Task: estimate the transition-state theory on rev-vdW-DF2//r²SCAN+rVV10 result for the etch step (*CH2)SiF(CH3)2 + HF(g) + H2O(g) → *CH3 + H2O(g) + SiF2(CH3)2(g) (HF breaking the last Si-C back bond, with H2O as the proton's relay) on OH-terminated SiO₂(101) (α-cristobalite, single silanols, 4.9 OH nm⁻²) (1.63 nm² supercell) (remark: r2SCAN+rVV10 missed its lab check on barriers).
Answer: log10 of the rate constant of crossing the barrier in s⁻¹ (from the adsorbed state, 25 °C) -18.9, log10 of the rate constant of crossing the barrier in s⁻¹ (from the adsorbed state, 250 °C) -5.6 and log10 of the rate constant of crossing the barrier in s⁻¹ (from the adsorbed state, 600 °C) 1.5

Q: What does HSE06 give for Hf on Y's site next to interstitial H in cubic Y2O3 (space group Ia-3) (in its lowest form at each charge) (remark: the pair may not be bound; its two charges lie on unlike sites or axes; not checked against measurements)?
A: The transition level above the valence band top at a hydrostatic volume change of -1.5% (+2/0) is 3.153 eV, the transition level above the valence band top at a hydrostatic volume change of +1.5% (+2/0) is 3.179 eV, the transition level above the valence band top at -2% biaxial strain in the (001) plane in the most favourable orientation (+2/0) is 3.143 eV, the transition level above the valence band top at +2% biaxial strain in the (001) plane in the most favourable orientation (+2/0) is 3.142 eV, the transition level above the valence band top at -1% strain under uniaxial stress along [110] in the most favourable orientation (+2/0) is 3.159 eV and the transition level above the valence band top at +1% strain under uniaxial stress along [110] in the most favourable orientation (+2/0) is 3.161 eV.

Task: estimate the rev-vdW-DF2 result for the reaction H₂O* + O* → 2 OH* on Ir(211) precovered with 9.1 O per nm² (1.09 nm² surface supercell) (remark: not checked against measurements; the layer rearranges into a higher form than its reference, and a lower one may exist; the layer has a lower arrangement that the search missed; the search may have missed a lower arrangement of the layer).
Answer: reaction energy (each species adsorbed separately) 0.07 eV

Q: What does HSE06 on r²SCAN geometries give for an H atom (neighbours Zn at 1.68 Å (which has 3 O), Zn at 1.72 Å (3 O); nearest O at 2.60 and 2.82 Å) at an O vacancy holding one H (charge 0; as H on metal; the missing O was bonded to 1 Ga and 3 Zn; nearest metals Zn at 1.9 Å, Zn at 2.1 Å, Ga at 2.1 Å, Zn at 3.0 Å and Ga at 3.3 Å) in amorphous gallium zinc oxide with an atomic Ga:Zn ratio of 1:1 (remark: not checked against measurements; a learned potential made the glass; the structure isn't a minimum in HSE06; it may ionize in a larger cell; this form is never the stable one in HSE06)?
A: The isotropic ¹H hyperfine coupling is 11.4 MHz, the principal ¹H hyperfine value (smallest in size) is 9.9 MHz, the principal ¹H hyperfine value (middle in size) is 10.0 MHz and the principal ¹H hyperfine value (largest in size) is 14.4 MHz.

Task: estimate the ωB97M-V/SMD//B3LYP-D4 result for the first transition state in the aqueous cleavage of the In-As bond of In(OH)2(H2O)-AsH2 (a cluster model of InAs) by HBr (3 further explicit waters, etchant at 1 mol/L, its parts already together, a path on which the metal first binds the new group; at this point: In-Br forms).
Answer: intrinsic atomic orbital charge on the leaving As -0.13 e

Task: estimate the PBEsol with spin–orbit coupling + Landauer transport result for the hcp Hf twin boundary with twin plane (213̄1) (remark: the same calculation in r2SCAN missed its lab check; may depend on the cell's size).
Answer: specific resistance 2.92 fΩ m², mean electron reflection probability 59.7 % and Landauer conductance per area 0.2043 ×10¹⁵ S/m²

Task: estimate the LAK on r²SCAN+rVV10 geometries result for Se-site-doped 2H-MoSe₂ (P63/mmc) with an atomic ratio P/(Se + P) of 1% (3.2×10²⁰ cm⁻³) (bulk layered material, ordered neutral dopants, lattice constants fixed at pristine r2SCAN+rVV10 values, SOC neglected) (remark: not checked against measurements).
Answer: spectral weight kept by the unfolded band (at the Fermi surface) 64 %, share of the band on P (at the Fermi surface) 7.2 % and share of the band on the replaced atom before doping (at the Fermi surface) 0.3 %

Task: estimate the HSE06 result for a Si substitutional on Ge neighboring an Al substitutional on Ge (Si_Ge–Al_Ge) in quartz-type GeO₂ (charge +1, spin 1, about C1 symmetry, nucleus: O with 1 Si at 1.60 Å and 1 Ge at 1.76 Å, 5.33 Å from the atom with the most spin).
Answer: isotropic ¹⁷O hyperfine coupling a -1.48 MHz, axial ¹⁷O hyperfine coupling b (A∥ = a + 2b) -6.62 MHz, quadrupole coupling eQVzz/h of ¹⁷O -6.24 MHz, field-gradient asymmetry η 0.47, net spin on the atom (in its Voronoi cell) 0.073 electrons and net s spin on the atom (in its PAW sphere) 0.001 electrons